formula	symmetry	theory	result
SnSrSSe	Pmm2	PET-OMAD-S (machine-learned potential)	average volume per atom 27.3 Å^3/atom
B2AsSb	P-4m2	PET-OMat-S (machine-learned potential)	average volume per atom 16.2 Å^3/atom
CdAs2	I4_122	PBEsol	average volume per atom 24.6 Å^3/atom
Au2LiSi	Fm-3m	HSE12s+SOC	density of states within about 0.2 eV of the Fermi energy 0.210 states/eV per atom; ⟨v_F⟩ 12.22 10⁵ m/s
Ga4PAs3	Pmm2	r2SCAN+D3(BJ)	ΔH_f -0.46 eV per atom
RhSrLiF6	P312	AM05	average volume per atom 14.1 Å^3/atom
Pt2CaGe2	I4/mmm	PBEsol	ΔH_f -0.75 eV per atom
InAu3Sb2	I4/mmm	SevenNet-l3i5 (machine-learned potential)	average volume per atom 24.2 Å^3/atom